r2SCAN+rVV10 predicts that Be(N<sub>3</sub>)<sub>2</sub> [P4<sub>2</sub>/m, tetragonal] has a net moment of 0.0 μB per atom.
HSE gives AsSeI [P2<sub>1</sub>/c, monoclinic] a theoretical band gap of 2.1 eV.
r²SCAN predicts that Li<sub>2</sub>CaMg<sub>2</sub>Cd<sub>5</sub> [P4/mmm, tetragonal] has a width of the hyperbolic range of photon energy of 0.00 eV, a chroma C* of 7, a lightness L* of 93, a redness a* of -2, a yellowness b* of 7 and a least plasma energy over polarisations of 5.70 eV.
HSE predicts that Rb<sub>2</sub>CrSe<sub>2</sub> [Ibam, orthorhombic] has a theoretical band gap of 2.1 eV.